First-principles data

When a surface Cu atom (bonded to H and O; 0.9 Å below the adsorbate-free surface's top heavy atom) beside reacted SiH2(NEt2)2 (split into C8H21N2Si (on Cu and O) and H (on Cu)) on bare Cu2O(111) (coverage 0.81 per nm²) is calculated with HSE06 ΔSCF on r2SCAN+rVV10 geometries (remark: its lab check passed, but had no case like this; another termination may be more stable; the surface is metastable, as it has a lower form; includes a rearrangement of the slab; other products may be lower; less sure for a transition metal in a compound), the Cu 2p3/2 binding energy shift relative to the substrate peak is 0.55 eV.
We ran r2SCAN on an O atom (bonded to 1 Ga and 2 Zn; 3.54 Å from the defect) at interstitial H (charge +1; as a hydroxyl; nearest metals Zn at 2.3 Å, In at 2.4 Å, In at 2.6 Å, In at 2.7 Å and In at 3.5 Å) in In-Ga-Zn oxide (amorphous, 3:2:1 metal atomic ratio) (remark: not checked against measurements; a learned potential made the glass; without the cell's charged background, about 0.2 eV higher per unit of positive charge; with the core hole its sign may differ) and found that its initial-state contribution to the O 1s binding energy shift from the average over O atoms in the defect-free film is -0.20 eV and its initial-state chemical shift of the O 1s XPS binding energy from the same atom's defect-free value is 0.07 eV.
When a Zn atom (bonded to 5 O; 3.01 Å from the defect) at an O vacancy (charge +2; the missing O was bonded to 4 Zn; nearest metals Zn at 1.8 Å, Zn at 1.9 Å, Zn at 2.0 Å, Zn at 2.1 Å and Zn at 3.0 Å) in amorphous In-Zn oxide (In:Zn = 1:3) is calculated with r2SCAN (remark: such values missed their lab check; a learned potential made the glass), the C_Q(⁶⁷Zn) is 18.6 MHz and the quadrupole asymmetry parameter η is 0.36.
We ran r2SCAN on an O atom (bonded to 3 In and 1 Ga; 2.85 Å from the defect) at an O vacancy holding one H (charge -1; as H on metal; the missing O was bonded to 2 In and 2 Ga; nearest metals Ga at 2.3 Å, In at 2.3 Å, Ga at 2.5 Å, In at 2.7 Å and Ga at 2.8 Å) in a-InGaO (In:Ga = 1:1) (remark: not checked against measurements; a learned potential made the glass; it may ionize in a larger cell; metals trap two of the electrons, and in HSE06 such forms are almost never as stable as charge +1; without the cell's charged background, about 0.2 eV higher per unit of positive charge; with the core hole its sign may differ) and found that its initial-state contribution to the O 1s binding energy shift from the average over O atoms in the defect-free film is -0.07 eV and its initial-state chemical shift of the O 1s XPS binding energy from the same atom's defect-free value is -0.26 eV.
When calcium substituting for aluminum adjacent to carbon substituting for oxygen in sapphire (Al2O3) (in its lowest form at each charge) is calculated with HSE06 (remark: the supercell may bias an open shell's anisotropy; not checked against measurements), the dE_f/dε_∥ ((001) biaxial strain, tension positive, charge state -1, EF = E_VBM) is -577 meV/%, the minimum ∂E_form/∂ε over orientations, uniaxial tension along [100] with lateral relaxation, charge state -1, Fermi level at Ev is -240 meV/% and the strain coefficient of the formation energy (tension positive) for uniaxial loading along [100] with free lateral relaxation, most positive over orientations, charge -1, Fermi level at EV is -171 meV/%.
We ran r2SCAN on a free-standing [110] nanowire (d = 1.94 nm) of CoSi2 (cobalt silicide) (space group Fm-3m, #225) (89 atoms per repeat, as Co30Si59, 300 K, current along the wire) (remark: not checked against measurements; its moments are unsure; another spin state competes) and found that its G_ball (ΔEF = -0.2 eV) is 26.2 G₀, its G_ball (ΔEF = -0.1 eV) is 24.1 G₀, its G_ball (ΔEF = +0.1 eV) is 23.8 G₀ and its G_ball (ΔEF = +0.2 eV) is 23.7 G₀.
We ran DD-RSH-CAM on interstitial Ag in BN (space group F-43m) (remark: a lower state may be missing; not converged with the cell's size; less sure for a partly filled d or f shell; the guest may have taken a host atom's site; this method missed its lab check) and found that its charge-state transition level (2+/1+) referenced to the VBM is 1.47 eV, its charge-state transition level (2+/1+) under the CBM is 5.07 eV, its charge-state transition level (1+/1-) referenced to the VBM is 3.38 eV, its charge-state transition level (1+/1-) under the CBM is 3.16 eV, its charge-state transition level (1-/3-) referenced to the VBM is 6.17 eV and its charge-state transition level (1-/3-) under the CBM is 0.38 eV.
When the band of the rock of CH3 bonded to N (mixed with the antisymmetric N-C stretch of CH3 bonded to N; the 3rd highest in wavenumber of 3 such; 5 modes per cell) at the reacting site after the step SiMe2(NMe2)2 → SiMe2(NMe2)* + NMe2* on bare monoclinic HfO2(-111) (1.3 nm² cell) is calculated with PBEsol (remark: such values missed their lab check in r2SCAN+rVV10; the product may have lower forms), the intensity-weighted mean harmonic frequency is 1085 cm^-1.
We ran r2SCAN on polar orthorhombic Hf0.75Zr0.25O2 (space group 29) with cation-site Gd at 6.25% and compensating O vacancies on 1.56% of the O sublattice (stress-free, one quasi-random Hf23Zr7Gd2O63 cell, single domain, axis 1 the long one and 3 along the polarization as counted from fluorite) (remark: not checked against measurements) and found that its piezoelectric tensor component d33 is -1.8 pm/V, its piezoelectric tensor component d31 is -3.0 pm/V, its piezoelectric tensor component d32 is -2.2 pm/V, its piezoelectric tensor component d15 is -3.2 pm/V, its piezoelectric tensor component d24 is 7.1 pm/V and its film piezoelectric modulus d33,f under substrate clamping, along c is -3.42 pm/V.
We ran r2SCAN+rVV10 on the etch step (*O)2SiF2 + HF(g) + H2O(g) → (*O)SiF3 + *OH + H2O(g) (HF breaking the Si-O back bond, with H2O as the proton's relay) on F/SiO2(0001) (α-quartz, F coverage 9.7 nm⁻²) (1.44 nm² cell) (remark: a state may be no true minimum; one edge is a state of the slab's back) and found that its calculated Eg (thin slab with surface states, after the step, any gaseous product desorbed) is 6.54 eV.
When V_O in a-In-Ta-O (In:Ta = 5:1) is calculated with HSE06 (relaxed in HSE06) (remark: a learned potential made the glass; not checked against measurements; the RPA puts such levels lower in energy; single trapped electrons weren't searched, and may be lower in hybrids; some of its traps are shallow in r2SCAN, and may ionise in a larger cell; at some sites another trap is over 1 eV lower), the site-to-site variation (standard deviation) of the +2/0 defect level is 0.61 eV and the standard deviation of the (+2/0) charge transition level over sites, after any downhill hop in each charge state is 0.61 eV.
When an O atom (bonded to 4 In; to 3 In without the defect; 3.33 Å from the defect) at an O vacancy (charge +2; the missing O was bonded to 3 In; nearest metals In at 2.2 Å, In at 2.3 Å, In at 2.4 Å, In at 3.1 Å and In at 3.2 Å) in amorphous-phase In2O3 is calculated with LAK on r2SCAN geometries (remark: such values missed their lab check; a learned potential made the glass), the ¹⁷O quadrupole coupling C_Q (eQV_zz/h) is 2.13 MHz.
We ran LAK on r2SCAN geometries on an H atom (neighbours In at 1.73 Å (which has 4 O), In at 2.01 Å (5 O); nearest O at 2.28 and 2.46 Å) at interstitial H (charge -1; as H on metal; nearest metals In at 1.7 Å, In at 2.0 Å, In at 3.0 Å, In at 3.3 Å and In at 3.4 Å) in a-InGaO (In:Ga = 3:1) (remark: such values missed their lab check, which had only other elements; a learned potential made the glass; usually not the lowest form at this charge) and found that its C_Q (e²qQ/h) of ²H is 0.086 MHz and its quadrupole asymmetry parameter η is 0.04.
When O at an interstitial site in amorphous Ga-Zn oxide (Ga:Zn = 1:1 at. ratio) (at a site where it rests at charge 0 as a peroxide ion, with O bonded to Ga at 1.93 Å, Zn at 2.02 Å, and O bonded to Zn at 1.96 Å, Zn at 1.96 Å) is calculated with HSE06 (relaxed in HSE06) (remark: a learned potential made the glass; not checked against measurements, and a related check on crystals missed; the RPA puts such levels lower in energy; one site in one model; may include the glass's own relaxation), the charge-state transition level (0/2-) under the CBM is 1.43 eV.
We ran LAK ΔSCF on r2SCAN geometries on an O atom (neighbours Ga at 1.84 Å (which has 4 O), Zn at 1.90 Å (4 O), Zn at 1.96 Å (4 O); 3.99 Å from the defect) at an O vacancy holding two H (charge 0; as two H on metals; the missing O was bonded to 4 Zn; nearest metals Zn at 1.6 Å, Zn at 2.1 Å, Zn at 2.1 Å, Zn at 2.7 Å and Zn at 3.5 Å) in a-GaZnO (Ga:Zn = 1:5) (remark: not checked against measurements; a learned potential made the glass; includes a lasting rearrangement of the glass) and found that its XPS chemical shift ΔEb of the O 1s level relative to its mean in the defect-free film is 0.12 eV.
We ran DD-r2SCAN on Sb on Hf's site in HfZrO4 (space group Pc) (net spin 0 μB at charge +1 and 1 μB at charge 0) (remark: one charge is never the lowest (negative U); such barriers missed their lab check, and real ones can be far lower) and found that its Marcus barrier height for electron trapping at the defect with charge +1 is 0.07 eV.